First-principles data

compound, symmetry, case, theory, remark, result
germanium vacancy (V_Ge) near the interface of SiO₂ with (001)-oriented Si₀.₅Ge₀.₅ biaxially strained to match silicon, -, "2.0 Å deep in Si₀.₅Ge₀.₅ from interface 2, site coordinated by 1 Ge and 3 Si", HSE, one site in one model; one charge is only metastable; the defect moves or rebonds away from this site; not converged with the cell's size; this method missed its lab check, "(+2/+1) charge transition level above the VBM of Si₀.₅Ge₀.₅ -0.60 eV; distance below the Si₀.₅Ge₀.₅ CBM of the Fermi level at which charge states +2 and +1 have equal formation energy 1.33 eV; ε(+2/+1) − E_VBM, a-SiO₂ 4.08 eV; E_C − E_t (+2/+1, a-SiO₂) 3.39 eV"
overall reaction W(CO)₆ (g) + 3O₂ (g) → W (s) + 6CO₂ (g), -, -, r2SCAN+rVV10//rev-vdW-DF2, "this method missed its lab check, putting depositions too far uphill", ΔE_elec of reaction -14.29 eV; ΔG at 200 °C with each gas at 1 bar -14.98 eV; ΔG at 300 °C with each gas at 1 bar -15.14 eV; ΔG at 400 °C with each gas at 1 bar -15.31 eV
gaseous Co(C2Me2)(CO)(NO), -, name: (2-butyne)(carbonyl)(nitrosyl)cobalt, binary-encounter-Bethe (BEB) theory on G0W0 levels//ωB97X-D3(BJ), not checked against measurements; spin-contaminated, total ionisation cross section σ_ion for 50 eV electrons 18.2 Å²; total ionisation cross section σ_ion for 70 eV electrons 20.0 Å²; total ionisation cross section σ_ion for 100 eV electrons 20.3 Å²; total ionisation cross section σ_ion for 200 eV electrons 17.3 Å²; total ionisation cross section σ_ion for 500 eV electrons 10.9 Å²; total ionisation cross section σ_ion for 1000 eV electrons 6.85 Å²
HfZrO4, Pc, "vacancy of O next to interstitial H, on the O site with 2 Hf + 1 Zr neighbours at a mean 2.11 Å, net spin 1 μB at charge +2 and 0 μB at charge +1, in a metastable form at charge +1", HISS, "one charge is never the lowest (negative U); the pair isn't bound at some charges; such barriers missed their lab check, and real ones can be far lower", "E_b,n (classical, CC diagram, q = +2 before capture) 0.21 eV; Marcus barrier for electron capture in charge state +2 0.14 eV"
SiCl4 adsorbed on Si-terminated CoSi2(111) precovered with 0.7 iPr-dad per nm², -, "1.49 nm² cell, iPr-dad: 1,4-diisopropyl-1,4-diazabutadiene", optB88-vdW//rev-vdW-DF2, the same calculation in rev-vdW-DF2 missed its lab check on clean surfaces; the clean surface's cell may differ in width, change in E_ads with respect to the pristine surface (positive = less strongly bound) -0.17 eV
hydrogen interstitial close to the amorphous ZrO₂/amorphous Al₂O₃ interface, -, "0.3 Å from interface 2 in a-Al₂O₃, bonded to 1 O for q = +1 and to 2 Zr for q = -1", HSE, "one site in one model; a metastable level; the H stays a proton, with its electrons on the stack's own atoms; this method missed its lab check", "ε(0/-1) − E_VBM, a-Al₂O₃ 2.03 eV; E_C − E_t (0/-1, a-Al₂O₃) 3.41 eV"
4H-silicon carbide, "P6₃mc, #186", "Mg_Si–Ti_Si center, 4H polytype, charge 0, spin 1, on the quasi-cubic site of Si and the quasi-cubic site of Si, about C1 symmetry, nucleus: Ti with 4 C at 1.91 to 2.03 Å, part of the defect, 4.98 Å from the atom with the most spin", DD-PBE0 on HSE06 geometries, the ground state is unsure, atomic spin population (Voronoi partitioning) 0.036 electrons
amorphous InGaZnO4 with 6.9 OH per nm², -, "reaction O-H* + ZrCp(NMe2)3 → O-Zr(C5H5)(NMe2)2* + HNMe2 (first ligand exchange), 1.16 nm² cell", rev-vdW-DF2//r2SCAN+rVV10, not checked against measurements; one patch of a glass that a learned potential made, "E(pre-reaction complex) − E(surface) − E(gas-phase reactant) -2.26 eV; reaction energy after byproduct desorption, relative to the separated reactants -1.39 eV; reaction energy from separated reactants to separated products at the most favorable site found -2.35 eV; energy change on going from infinitely separated reactants to surface-bound products, before any desorb -1.87 eV; energy cost of releasing the product molecule from the surface into the gas phase 0.49 eV"
amorphous oxide with a metal composition of In:Ga:Zn = 3:1:1, -, "Zn atom (bonded to 4 O; 3.32 Å from the defect) at an O vacancy with one H 2.1 Å away (charge -1; as H on metal; the missing O was bonded to 1 In and 3 Zn; the metals nearest to the vacant site are Zn at 1.6 Å, Zn at 1.9 Å, In at 2.0 Å, Zn at 2.7 Å and Zn at 3.3 Å)", r²SCAN, "such values missed their lab check; a learned potential made the glass; it may ionize in a larger cell; metals trap two of the electrons, and in HSE06 such forms are almost never as stable as charge +1", ⁶⁷Zn quadrupolar coupling constant C_Q -12.6 MHz; EFG tensor asymmetry 0.79
amorphous InZnO_x (In/Zn = 1/2), -, "O atom (bonded to 2 In and 1 Zn; 3.64 Å from the defect) at an O vacancy holding one H (charge +1; as H on metal; the missing O was bonded to 1 In and 3 Zn; nearest metals Zn at 1.9 Å, Zn at 2.0 Å, In at 2.3 Å, Zn at 2.6 Å and Zn at 3.4 Å)", r²SCAN, such values missed their lab check; a learned potential made the glass, C_Q (e²qQ/h) of ¹⁷O 4.46 MHz; EFG tensor asymmetry 0.36
amorphous oxide with a metal composition of In:Ga:Zn = 4:1:1, -, "In atom (bonded to 5 O and 1 H; to 5 O without the defect; 2.09 Å from the defect) at interstitial H (charge -1; as H on metal; nearest metals In at 1.8 Å, In at 2.1 Å, Zn at 3.0 Å, In at 3.1 Å and In at 3.4 Å)", HSE06 on r2SCAN geometries, "such values missed their lab check, which had only other elements; a learned potential made the glass; usually not the lowest form at this charge", ¹¹⁵In C_Q -372 MHz
"initially clean TiN(100) in which N is replaced by 3 F, 2.8 per square nanometre", -, "recoil ejection of F from the surface, 0.71 nm² slab at 0 K, F launched along the outward normal from 2.13 Å below the top atom, 4 bonds to substrate Ti", RPBE on r2SCAN geometries, not checked against measurements, energy to remove a neutral F atom to infinity without relaxation 5.57 eV
hexagonal La₂O₃(0001) hydroxylated to 10.0 OH/nm², -, "reaction O-H* + Zr(NMe2)4 → O-Zr(NMe2)3* + HNMe2 (first ligand exchange), surface supercell of 1.20 nm²", rev-vdW-DF2//r2SCAN+rVV10, not checked against measurements; includes a rearrangement after desorption, E_des (product) -0.26 eV
tantalum nitride (TaN), "P-6m2, #187", "Hf diffusion via vacancies, replacing tantalum, with a tantalum-site vacancy as its partner", r²SCAN, -, "Q_B(Hf, TS) from Bader charge analysis 1.94 e; transition-state hafnium magnetic moment 0.09 Bohr magnetons; relaxation volume ΔV_rel at the transition state 0.8 Å^3; minimum Hf-N distance at the transition state 2.21 Å; minimum Hf-Ta distance at the transition state 2.86 Å"
hydroxylated rutile-phase SnO₂(110) with 4.7 on-top OH and 4.7 bridging OH per square nanometre, -, "O atom (in HOZn; bonded to H and Zn; accepting an H bond from O) of the adsorbed product of the step O-ZnEt* + H2O → O-Zn(OH)* + C2H6 (earlier: ZnEt2 binds at O-H and loses Et as C2H6), adsorbed at an areal density of 0.78/nm²", r2SCAN+rVV10, the product may have lower forms, bond distance R(O–H) 0.96 Å; bond distance R(O–Zn) 1.80 Å; d(H···A) of the H-bond accepted from O 2.13 Å; height above the topmost non-hydrogen atom of the adsorbate-free surface 2.0 Å
O vacancy with 2 N in place of 2 O beside it near the interface of Al2SiO5 on GaN(0001), -, depth 0.8 Å in a-Al₂SiO₅ from interface 1 with the Ga face (0001) of GaN, HSE, one site in one model; its depth differs with its charge; this method missed its lab check, "isotropic 14N hyperfine splitting constant of the atom bearing the most spin density, in the +1 charge state 26.4 MHz"
adsorbate-free Al(111), -, "band of the skeletal bend at C bonded to O and Ru (mixed with the skeletal bend at Ru bonded to three Al and six C; symmetric Ru-C stretch of C bonded to O and Ru; the 2nd highest in wavenumber of 3 such; 2 modes per cell) at the reacting site after the step Ru(dmbd)(CO)3 → Ru(dmbd)(CO)2* + CO* (dmbd = 2,3-dimethylbutadiene), simulation cell of 1.1 nm²", rev-vdW-DF2, such values missed their lab check in r2SCAN+rVV10; the product may have lower forms, intensity-weighted average harmonic wavenumber 440 cm⁻¹
the reaction NH3* + O* → NH2* + OH* on Si/Ti-terminated Ti5Si3(0001), -, -, r2SCAN+rVV10//rev-vdW-DF2, "the same calculation in rev-vdW-DF2 missed its lab check; run without spin, with rev-vdW-DF2's change with spin added; the program warned about an electronic state; an adsorbed atom has sunk below the surface", activation energy E_a (reference: reactants adsorbed separately) 1.95 eV
Re_3 on ML 1T-SnS₂, -, "lowest energy found, reactions with the surface allowed", r2SCAN+rVV10, "this method missed its lab check; it reacts with the surface, and a lower structure may well be missing", "ΔE per atom relative to bulk metal 1.56 eV; per-atom atomisation energy of the adsorbed cluster into gas-phase atoms, leaving the clean slab 6.40 eV"
non-crystalline HfO₂ carrying 6.7 fluorine atoms per nm² of surface, -, "surface Hf atom (bonded to 3 O and 3 F, and to O of the adsorbate; 2.7 Å below the adsorbate-free surface's top heavy atom) beside intact adsorbed CO2, adsorbed at an areal density of 0.84/nm²", PBEsol ΔSCF on r2SCAN+rVV10 geometries, "its lab check passed, but had no case like this; one small patch, and a learned potential made the glass; the surface is metastable, as it has a lower form; a bond of the surface opens; less sure for a transition metal in a compound", Hf 4f7/2 binding energy shift relative to the substrate peak 0.81 eV
amorphous InZnO_x (In/Zn = 2/1), -, "In atom (bonded to 5 O; 3.83 Å from the defect) at an O vacancy holding one H (charge +1; as H on metal; the missing O was bonded to 3 In; nearest metals In at 1.7 Å, In at 2.0 Å, In at 3.3 Å, Zn at 3.5 Å and In at 3.6 Å)", HSE06 on r2SCAN geometries, "such values missed their lab check, which had only other elements; a learned potential made the glass; includes a lasting rearrangement of the glass", ¹¹⁵In C_Q -72 MHz
InAl₃P₄, "P-43m, #215", "Bi_P, alloy with an ordered atomic arrangement", r²SCAN, -, bismuth Bader net charge at a total defect charge of +1 -1.19 e; bismuth Bader net charge at a total defect charge of 0 -1.46 e
second transition state in the aqueous cleavage of the Si-Si bond of Si(OH)3-Si(SiH3)2GeH3 (a cluster model of SiGe) by HF2⁻, -, "3 further explicit waters, etchant at 1 mol/L, associative path; at this point: Si-Si breaks", B3LYP-D4/C-PCM, -, Si(central)–Si(leaving) bond length 2.774 Å; imaginary frequency magnitude 93 cm⁻¹
hafnium carbide (HfC), "Fm-3m, #225", Li_Hf, optB86b-vdW on r2SCAN geometries, not checked against measurements, "Li impurity formation energy, referenced to bulk Li and bulk Hf 6.11 eV"
gaseous Si(NMe2)4, -, name: tetrakis(dimethylamino)silane, binary-encounter-Bethe (BEB) theory on G0W0 levels//ωB97X-D3(BJ), not checked against measurements, total ionisation cross section σ_ion for 50 eV electrons 36.3 Å²; total ionisation cross section σ_ion for 70 eV electrons 38.3 Å²; total ionisation cross section σ_ion for 100 eV electrons 37.1 Å²; total ionisation cross section σ_ion for 200 eV electrons 29.2 Å²; total ionisation cross section σ_ion for 500 eV electrons 17.0 Å²; total ionisation cross section σ_ion for 1000 eV electrons 10.3 Å²
"bilayer GaS (parallel, AbbA BccB → AbbA CaaC sliding)", -, "with +4% biaxial strain applied, stacking notation starts at the bottom, capitals mark anions", optB86b-vdW, not checked against measurements, shear domain wall energy (Frenkel-Kontorova model) 0.714 eV/nm; tensile-type domain boundary energy (Frenkel-Kontorova) 1.101 eV/nm; domain wall width w_tensile (FK model) 5.72 nm
adsorbate-free Co(0001), -, "surface Co atom (bonded to 9 Co, and to C and Ga of the adsorbate; 0.2 Å above the adsorbate-free surface's top heavy atom) beside intact adsorbed GaMe3, adsorbed at an areal density of 1.19/nm²", r2SCAN ΔSCF on r2SCAN+rVV10 geometries, "its lab check passed, but had no case like this; at best metastable, as a reacted form is lower; about the mean of a spin-split line", "Co 2p3/2 binding energy shift relative to the substrate peak -0.13 eV; Co 2p3/2 CLS in the initial-state approximation, relative to the substrate peak -0.21 eV; ΔBE_final(Co 2p3/2) vs. substrate peak 0.08 eV"
the reaction Mo(C6H6)(CO)3* → Mo(cyclo[CCHCHCHCHCH])(CO)3* + H* on Mo(110) precovered with 11.4 H per nm², -, 1.75 nm² cell, optB88-vdW//rev-vdW-DF2, "the same calculation in rev-vdW-DF2 missed its lab check on clean surfaces' barriers; the barrier may be too high, as the path starts above the reactants' lowest state; it binds differently on the clean surface", "change in transition-state energy from the clean surface, with both energies relative to the gas 2.01 eV"
amorphous InZnO_x (In/Zn = 1/5), -, "O atom (bonded to 4 Zn; 3.97 Å from the defect) at interstitial H (charge -1; as a hydroxyl; nearest metals Zn at 2.4 Å, Zn at 2.4 Å, Zn at 2.4 Å, Zn at 2.6 Å and Zn at 2.7 Å)", LAK on r2SCAN geometries, "such values missed their lab check; a learned potential made the glass; metals trap two of the electrons, and in HSE06 such forms are almost never as stable as charge +1; includes a lasting rearrangement of the glass", C_Q (e²qQ/h) of ¹⁷O 1.11 MHz
amorphous-phase La₂Si₂O₇, -, "reaction La-O + NH3 → La-NH2 + H-O of one molecule with one La-O bond, one typical site: 2.43 Å bond, attacked La with 8 O neighbors, leaving O with 1 Si and 2 La neighbors, angles to the bond 108° and 157°", r2SCAN+rVV10, this method missed its lab check on reaction energies; a learned potential made the glass; other bonds change too; the search is unsure in glasses with a metal; includes a lasting rearrangement of the glass, "energy of reaction from the separated gas molecule and glass, negative when energetically favored 0.94 eV"
an O vacancy with added 2 F near the interface of Al2O3 on 4H-SiC(0001), -, "0.8 Å into the amorphous Al2O3 from interface 1, the Si face, (0001), of 4H-SiC against Al2O3", r²SCAN, one site in one model; includes a wider rearrangement of the stack; not checked against measurements, "reaction energy ΔE for passivation with F₂ molecules as the atom reservoir (ΔE < 0 if exothermic, E_F at midgap in 4H-SiC) -9.58 eV; passivation reaction energy (negative if exothermic) from 2 HF, releasing H2 (Fermi level at mid-gap of 4H-SiC) -3.94 eV"
beta-silicon nitride, -, "P_Si–P_Si center, spin magnetic moments of 0 and 1 μB in charge states +2 and +1, respectively", HISS + one-dimensional multiphonon theory with HSE06 coupling, "one charge is never the lowest (negative U); the pair isn't bound at some charges; such values missed their lab check badly, and real capture can be far faster", "direct multiphonon hole capture cross-section at 300 K, charge state +1 7.6e-23 cm²"